First-principles data

compound; symmetry; theory; result
CoZn3Zr; No. 11; r2SCAN; "Bader partial charge averaged over Zr sites 1.48 e; Bader partial charge averaged over Co sites -0.49 e; Bader partial charge averaged over Zn sites -0.33 e"
gibbsite (AlH3O3); -; r2SCAN+rVV10; "Bader partial charge averaged over Al sites 2.60 e; Bader partial charge averaged over O sites -1.48 e; Bader partial charge averaged over H sites 0.61 e"
Bi2O12S3; No. 167; r2SCAN; "Bader partial charge averaged over Bi sites 2.26 e; Bader partial charge averaged over S sites 4.11 e; Bader partial charge averaged over O sites -1.40 e"
Au4Si; No. 20; r2SCAN; "Bader partial charge averaged over Au sites -0.24 e; Bader partial charge averaged over Si sites 0.97 e"
Ca2N2Ni; No. 139; r2SCAN; "Bader partial charge averaged over Ca sites 1.47 e; Bader partial charge averaged over Ni sites 0.30 e; Bader partial charge averaged over N sites -1.62 e"
C4Cl2O4Os; No. 15; r2SCAN+rVV10; "Bader partial charge averaged over Os sites 1.34 e; Bader partial charge averaged over C sites 1.10 e; Bader partial charge averaged over O sites -1.14 e; Bader partial charge averaged over Cl sites -0.58 e"
K5Mo4O16Yb; No. 15; r2SCAN; "Bader partial charge averaged over K sites 0.88 e; Bader partial charge averaged over Yb sites 2.24 e; Bader partial charge averaged over Mo sites 2.70 e; Bader partial charge averaged over O sites -1.09 e"
CrCu6Pd12; No. 148; r2SCAN; "Bader partial charge averaged over Cr sites 1.03 e; Bader partial charge averaged over Pd sites -0.21 e; Bader partial charge averaged over Cu sites 0.25 e"
C2GeHf4Si; No. 187; r2SCAN; "Bader partial charge averaged over Hf sites 1.71 e; Bader partial charge averaged over Ge sites -1.18 e; Bader partial charge averaged over Si sites -1.23 e; Bader partial charge averaged over C sites -2.22 e"
Bi2PdSr3; No. 62; r2SCAN+rVV10; "Bader partial charge averaged over Sr sites 1.36 e; Bader partial charge averaged over Pd sites -0.96 e; Bader partial charge averaged over Bi sites -1.55 e"
As2Na2V; No. 72; r2SCAN; "Bader partial charge averaged over Na sites 0.84 e; Bader partial charge averaged over V sites 1.09 e; Bader partial charge averaged over As sites -1.38 e"
GaNSnSr2; No. 11; r2SCAN+rVV10; "Bader partial charge averaged over Sr sites 1.42 e; Bader partial charge averaged over Ga sites 0.15 e; Bader partial charge averaged over Sn sites -1.21 e; Bader partial charge averaged over N sites -1.79 e"
Sr4CaO5; I4/m; r2SCAN; "Bader partial charge averaged over Sr sites 1.53 e; Bader partial charge averaged over Ca sites 1.54 e; Bader partial charge averaged over O sites -1.53 e"
GeNi2; No. 59; r2SCAN; "Bader partial charge averaged over Ni sites -0.04 e; Bader partial charge averaged over Ge sites 0.08 e"
Co6Ti7; No. 166; r2SCAN; "Bader partial charge averaged over Ti sites 1.02 e; Bader partial charge averaged over Co sites -1.19 e"
Ba3Br4EuF4; No. 99; r2SCAN+rVV10; "Bader partial charge averaged over Ba sites 1.63 e; Bader partial charge averaged over Eu sites 1.64 e; Bader partial charge averaged over Br sites -0.78 e; Bader partial charge averaged over F sites -0.85 e"